First-principles data

HSE06 on r²SCAN geometries predicts that a Ga atom (bonded to 4 O; 3.61 Å from the defect) at an O vacancy (charge +2; the missing O was bonded to 3 In and 1 Ga; nearest metals Ga at 2.1 Å, In at 2.3 Å, In at 2.6 Å, In at 2.6 Å and Ga at 3.3 Å) in amorphous InGaZnO4 of low density (5.53 g/cm³) (remark: such values missed their lab check; a learned potential made the glass; includes a lasting rearrangement of the glass; the sign means little, as η is near 1) has a ⁷¹Ga C_Q of -29.2 MHz.